Simulation summary

Li2PbGeO4 (I-42m); HSE06 hybrid DFT; calculated lowest direct bandgap 4.34 eV; calculated band gap with SOC 3.36 eV; volumetric mass density 6.13 g cm⁻³; energy above the convex hull of competing phases 44 meV atom⁻¹
Magnéli phase V4O7; Boltzmann equation in the hybrid HSE06 (remark: without scattering by spins); ratio of largest to smallest principal lattice thermal conductivity at 300 K from the phonon Boltzmann equation at the HSE06 level 1.34; min. principal κL (300 K, BTE, HSE06) 10.34 W m-1 K-1; HSE06 lattice thermal conductivity κ_lat at 300 K, averaged over x, y and z 12.1 W m-1 K-1
Na2MgSnTe4 (I-42m), (110) surface; r2SCAN+rVV10 (remark: may be polar); surface energy γ 0.6 J/m²
In2Ge2O7 (Fd-3m); r2SCANh; calculated bandgap 3.0 eV [measured: In2Ge2O7 (C2/m): band gap = 4.43 eV]
AgCd2BS4 (Pmn21); r2SCAN meta-GGA; volumetric mass density 4.75 g cm⁻³; energy above the convex hull of competing phases 23 meV atom⁻¹; E_coh 3.43 eV/atom
PrGaO3 (Pnma); Boltzmann equation in the hybrid HSE06; coherence (tunnelling) conductivity normalised to total κL at 300 K (HSE06 + BTE) 9.41 %; ratio of largest to smallest principal lattice thermal conductivity at 300 K from the phonon Boltzmann equation at the HSE06 level 1.30; min. principal κL (300 K, BTE, HSE06) 5.04 W m-1 K-1; HSE06-BTE average phonon linewidth normalized by frequency at 300 K 2.71 %; orientationally averaged κph at T = 300 K from the BTE with HSE06 force constants 5.91 W m-1 K-1; isotropically averaged κph for 20 nm grains at 300 K at the HSE06 level 2.68 W m-1 K-1
LaWN3 (R3c), temperature: 300; HSE06 hybrid DFT; κL along the highest-κL direction (BTE, HSE06, 300 K) 7.72 W m-1 K-1; average isotopically pure lattice thermal conductivity at 300 K (BTE, HSE06) 7.38 W m-1 K-1; relative contribution of four-phonon processes to the scattering of heat-carrying modes at 300 K, from the Boltzmann transport equation with HSE06 5.6 %; phonon mean-free-path at a normalised accumulated thermal conductivity of 0.5 at 300 K (Peierls–Boltzmann equation, HSE06) 15.9 nm; aa component of the lattice thermal conductivity tensor at 300 K (phonon Boltzmann equation, DFT-HSE06) 7.72 W m-1 K-1; lattice contribution to the thermal conductivity along b at 300 K (Boltzmann transport, HSE06 hybrid functional) 7.72 W m-1 K-1
Ba2CaUO6 (P21/c); r2SCAN meta-GGA; lattice contribution to the thermal conductivity along a at 300 K (Boltzmann transport, r2SCAN functional) 1.60 W m-1 K-1; r2SCAN lattice thermal conductivity κL in the b direction at 300 K from the phonon Boltzmann equation 1.53 W m-1 K-1; r2SCAN BTE lattice thermal conductivity along c at 300 K 1.45 W m-1 K-1; Λ at κ_cum/κL = 0.5 (r2SCAN phonon BTE, 300 K) 10.3 nm; isotopically pure average lattice thermal conductivity at 300 K (r2SCAN, BTE) 1.51 W m-1 K-1; four-phonon (4ph) share of scattering among the phonons responsible for heat transport at 300 K from the Peierls–Boltzmann equation in r2SCAN 23.4 %
Sc6Ir2O(110) (P21/c); r2SCAN meta-GGA; surface energy γ 1.5 J/m²
CdAlBiTe (R3m); AMSET without the carriers' screening of phonons (r2SCAN's bands fitted to HSE06's, with spin-orbit coupling); AMSET-calculated electron mobility μe at 600 K 3404 cm²/(V s); S (AMSET, ne = 10¹⁹ cm⁻³, T = 600 K) -64 uV/K; electron mobility μe at 600 K along the second-highest-mobility axis (AMSET) 4306 cm²/(V s); Fröhlich scattering rate for electrons in the pristine material at 600 K 12.6 per ps; POP share of the total electron scattering rate at 600 K (pure crystal) 92 %; electrical conductivity at an electron concentration of 10¹⁹ cm⁻³ and 600 K (AMSET) 1180 S/cm
Mg3ZnTe4 (P-43m), temperature: 300; HSE06 hybrid DFT; lattice thermal cond. κ_latt ∥ c (T = 300 K, HSE06, Boltzmann eq.) 11.29 W m-1 K-1
Ca3Al3N5 (P-1); r2SCAN+rVV10; magnetic moment 0.0 μB/atom
CuTaO3 (C2/m); HSE06, on the structure from r2SCANh, of the electrons alone, at long wavelengths; HSE06 refractive index 2.060; Δn (HSE06) 0.125
TiVC2 (R-3m); r2SCAN with the coupling to phonons; electronic specific heat coefficient γ calculated with r2SCAN 5.73 mJ/(mol K²)
CaV3O8 (P21/m); r2SCANh; calculated bandgap 0.6 eV
Ti2AlSi3 (Amm2); r2SCAN meta-GGA; 300 K resistivity of 8-nm-wide square nanowires from r2SCAN, corrected for spin-orbit interaction where applicable 29.7 μΩ cm; Drude relaxation time at 300 K (r2SCAN, with any spin-orbit correction) 20.9 fs; electrical resistivity due to phonon scattering at 77 K in the Ziman approximation, using r2SCAN with any correction for spin-orbit interaction 1.43 μΩ cm; Drude plasma frequency from r2SCAN, SOC-corrected where applicable 3.35 eV; d ln ρe-ph/dT at T = 300 K (r2SCAN, SOC-corrected where applicable) 0.425 % per K; maximum-to-minimum directional resistivity ratio from r2SCAN with any spin-orbit coupling correction 2.73